formula  space group  system  method  remark  result
BiAuCa2  Fm-3m  (110) facet, 7.9 Å film  hybrid DFT (HSE06)  doubtful: it includes the strain energy of another functional's geometry  surface formation energy 0.57 J/m²
molybdenum mononitride  P63/mmc  Ge(Mo) (site 1 of 2), 1 in 16  DFT (r2SCAN)  -  substitution energy E_sub 3.28 eV
U2AsN2  P-3m1  (11-20) facet, 3.8 Å film  DFT-PBEsol  -  density of states N(E) averaged over approximately E_F ± 0.2 eV 2.300 states/eV per atom; spin polarisation near the Fermi level 96.75 %; largest on-site spin moment 1.109 μB
Ti3TaMo8  Immm  (001) surface, 14.3 Å film  DFT (r2SCAN)  -  average nearest-neighbor distance ⟨d_NN⟩ 2.635 Å; geometric slab thickness excluding atomic radii 12.79 Å; shortest interatomic contact 2.439 Å
AlInCu2S4  Fmm2  -  DFT-PBEsol  -  median optical transition energy 4.864 eV
Zn2HgMgSe4  Cm  -  DFT-PBEsol  -  θ_D from the mean sound velocity 212.4 K
Ni4Co  R-3m  -  DFT-PBEsol  -  a-axis lattice constant 2.446 Å; lattice parameter c 30.06 Å
CsPH  P1  V(H)⁰ (3-fold site), 36-atom cell  r2SCAN+D4  -  total spin moment per cell 1 μB; largest on-site spin moment 0.233 μB
AlAg2  P4/nmm  (001) facet, 12.0 Å film  DFT-PBEsol  -  density of states N(E) averaged over approximately E_F ± 0.2 eV 0.431 states/eV per atom
Pd2HfP2  P-3m1  (11-20) facet, 3.9 Å film  DFT-PBEsol  -  surface formation energy 1.28 J/m²
CdZnSSe  Pm  Bi substituting for S (site 1 of 4), 12.5% Bi  DFT (r2SCAN)  doubtful: the moment doesn't fit the electron count, so bands are partly filled on this k-mesh  total spin moment per cell 0.778 μB; largest on-site spin moment 0.195 μB
In4ZnCa5  P4/mmm  -  DFT-PBEsol  -  C33 44.79 GPa; C44 38.76 GPa; isotropic Poisson ratio (VRH) 0.290; aggregate compressional wave velocity V_P 3.731 km/s; transverse acoustic velocity v_T in polycrystalline form 2.030 km/s; θ_D from the mean sound velocity 225.8 K